- (110) tetragonal Cs3BrI2 surface (P4/mmm, No. 123), 6.3 Å film: HSE06@PBE valence band maximum below the vacuum level 5.79 eV
- (110) cubic zirconium nitride fluoride surface (F-43m, No. 216), 7.3 Å film: GGA-PBEsol valence band maximum below the vacuum level 5.29 eV
- (100) orthorhombic SiWO4 surface (Cmmm, No. 65), 12.7 Å film: r²SCAN valence band maximum below the vacuum level 5.38 eV
- orthorhombic antimony(III) telluride (Pnma, No. 62), freestanding sheet, 1 layer: PBE+D3(BJ) valence band maximum below the vacuum level 4.79 eV